Calculated properties

With DFT-r2SCAN, we obtain for Ar in an interstitial position (Ar$_{i}$) in ordered ZnSe$_{0.25}$S$_{0.75}$ (P$\bar{4}$3m) (ordered alloy) an Ar–Zn nearest-neighbour bond length for charge +2 of 2.65 Å and an Ar–Zn nearest-neighbour bond length for charge 0 of 2.43 Å. Calculations on an In atom (with a share of the trapped electrons; neighbours O at 2.06, 2.20, 2.25 and 2.38 Å; nearest metal In at 2.92 Å; 1.62 Å from the defect) at an O vacancy with one H 4.1 Å away (charge -1; as H on metal; the missing O was bonded to 3 In and 1 Ga; the metals nearest to the vacant site are In at 1.6 Å, In at 1.7 Å, In at 2.5 Å, In at 3.3 Å and In at 3.4 Å) in amorphous In-Ga-Zn-O (In:Ga:Zn = 4:1:1) with LAK on r2SCAN geometries (remark: such values missed their lab check, which had only other elements; a learned potential made the glass; it may ionize in a larger cell; metals trap two of the electrons, and in HSE06 such forms are almost never as stable as charge +1) yield a ¹¹⁵In nuclear quadrupole coupling constant (C_Q) of -279 MHz and an EFG asymmetry parameter η of 0.34. With PBEsol on r2SCAN+rVV10 geometries, we obtain for an unsupported (001) nanosheet comprising 6 cationic layers of t-HfO$_{2}$ (P42/nmc) (Miller indices based on a 3.6 × 3.6 × 5.2 Å unit cell, each surface carrying 2 extra O in peroxide form per 25 Å² cell) (remark: not checked against measurements; the bare film is only metastable; it may have no barrier to the lower form; only metastable) a reaction energy per O added to the bare film as a peroxide from O$_{2}$ (negative if favourable) of 0.224 eV. With DFT-r2SCAN, we obtain for a hydroxyl's O at interstitial H (charge -1; with two electrons trapped on metals) in amorphous In-Ga mixed oxide with a molar In-to-Ga ratio of 3:1 (remark: such values missed their lab check; a learned potential made the glass; most sites may ionize in a larger cell; some sites aren't minima in HSE06; some sites include a lasting rearrangement of the glass; most sites are probably less stable than at charge +1) a size of the quadrupole coupling C_Q of ¹⁷O, mean over the 9 sites where it's bonded to 3 In of 4.30 MHz and a site-averaged magnitude of C_Q for ¹⁷O coordinated to 1 In and 1 Ga (4 sites) of 5.11 MHz. Calculations on the reaction Ir(C2H4)2(Cp)* → Ir(C2H4)2* + (Cp)* on Ir(100) with harmonic transition-state theory on rev-vdW-DF2 (remark: this method missed its lab check on barriers; a bond is so stretched that an adsorbate may be little more than its pieces; DFT didn't follow the whole path) yield a log10(k$_{rev}$/s⁻¹) at 300 °C, per site at unit coverages of -25.2. Calculations on Zn on Ga's site next to interstitial H in beta-Ga2O3 (C2/m) (in its lowest form at each charge) with DD-r2SCAN (remark: not checked against measurements) yield a V$_{rel}$ (q = 0) of 4.8 Å^3, a dE_f/dε for biaxial strain in the (001) plane, tension positive, q = 0 of -51 meV/% and a strain coefficient of the formation energy for uniaxial stress along [100], tension positive, charge state q = 0 of -18 meV/%. Calculations on an O atom (bonded to 3 Zr at 2.02 to 2.25 Å; 4.0 Å from the defect's centre; 4.8 Å into the amorphous ZrO2 from the interface) at interstitial H (charge -1; 2.0 Å into the amorphous ZrO2 from the interface) in a stack of a-ZrO$_{2}$/a-Al$_{2}$O$_{3}$ stack with HSE06 ΔSCF (remark: atoms' shifts narrowly missed their lab check; one small model of the interface) yield an O 1s chemical shift from the average binding energy in the bulk-like region of the amorphous ZrO$_{2}$ in the absence of the defect of -0.28 eV. With PBEsol ΔSCF on r2SCAN+rVV10 geometries, we obtain for a C atom (in CHNiO2; bonded to H, 2 O and Ni) of the adsorbed product of the step O-Ni(C5H5)* + HCOOH → O-Ni(O2CH)* + CpH (earlier: NiCp2 binds at O-H and loses Cp as CpH) on (101) face of alpha-cristobalite SiO$_{2}$ carrying 4.9 hydroxyls per square nanometre as single silanols (adsorbate coverage of 0.61 per nm²) (remark: not checked against measurements; the product may have lower forms; less sure, as electrons probably drifted into a level that the hole pulls down) a ΔE$_{b}$(C 1s) relative to the C site with bonds to H and 2 O in an isolated HCOOH molecule of -1.44 eV. Calculations on the band of the antisymmetric C-H stretch of CH3 bonded to Al and Mo (one mode per cell) at the reacting site after the step AlHMe2 → AlMe2* + H* on clean Mo(110) (1.1 nm² surface cell) with DFT-PBEsol (remark: the product may have lower forms) yield an average length of the stretching bonds of 1.104 Å. With DFT-r2SCAN, we obtain for an O atom (bonded to 2 Ga and 1 Zn at 1.84 to 1.92 Å) in amorphous Ga-Zn mixed oxide with a molar Ga-to-Zn ratio of 1:1 (pristine, quenched model 8) (remark: such values missed their lab check; a learned potential made the glass) a C_Q(¹⁷O) of 5.74 MHz and an EFG asymmetry parameter η of 0.71. With r2SCAN+rVV10, we obtain for the reaction N2H4 → NH2* + NH2* (dissociative adsorption) on bare Pt(111) (1.07 nm² cell) (remark: not checked against measurements; a structure isn't fully relaxed; its electronic state is in doubt) an E(product) − E(separated reactants) of -1.32 eV. Calculations on adsorbed Si$_{2}$Cl$_{6}$ on an unsupported WS$_{2}$ monolayer (adsorbed as the whole molecule, 0.72 per square nanometre) with r2SCAN+rVV10 yield a surface distortion energy of 0.00 eV, an adsorbate strain energy (distortion/interaction analysis) of 0.07 eV, an adsorbate-surface interaction energy relative to the deformed fragments of -0.54 eV and a non-local van der Waals contribution to the adsorption energy of -0.44 eV.